crystal; symmetry; functional; shear modulus [GPa]; Young's modulus [GPa]; Poisson ratio; density [g/cm³]; hydrostatic bulk modulus [GPa]; universal anisotropy index
DyCr2Si2; I4/mmm; r²SCAN; 70.9; 173; 0.22; 6.36; 102; 0.49